First-principles data

With r²SCAN, we obtain for gallium on the zinc site in Zn3MgSe4 in #215 (atomically ordered alloy) (remark: this charge state isn't settled) a distance from the Ga atom to its nearest neighbour, Se (charge 0) of 2.61 Å and a displacement of the Ga atom from the lattice site (charge 0) of 0.02 Å.